Simulation summary

| Formula | Space group | Case | Functional | Calculated band gap with spin-orbit coupling, negative for an overlap [eV] |
|---|---|---|---|---|
| AlYH₆ | R3̄m | temperature: 600, doping: 21 | r2SCAN's bands with HSE06's correction to the gap (with spin-orbit coupling) | 3.09 |
| VTl₃Se₄ | I4̄3m | temperature: 600, doping: 21 | r2SCAN's bands with HSE06's correction to the gap (with spin-orbit coupling) | 2.28 |
| ordered HgSe₀.₅S₀.₅ | P4̄m2 | - | DFT-r2SCAN | 0.00 |
| Sr2BeN2 | I4/mmm | temperature: 300, doping: 20 | DFT-r2SCAN | 1.30 |
| ScCl3 | R-3 | temperature: 600, doping: 21 | r2SCAN's bands with HSE06's correction to the gap (with spin-orbit coupling) | 5.14 |
| UHgO₄ | R3̄m | temperature: 600, doping: 20 | r2SCAN's bands with HSE06's correction to the gap (with spin-orbit coupling) | 2.96 |
| Cu₂CeP₂ | P3̄m1 | temperature: 600, doping: 21 | DFT-r2SCAN | 0.28 |
| Zn₄P₂Se | I4̄m2 | temperature: 300, doping: 18 | r2SCAN's bands with HSE06's correction to the gap (with spin-orbit coupling) | 1.18 |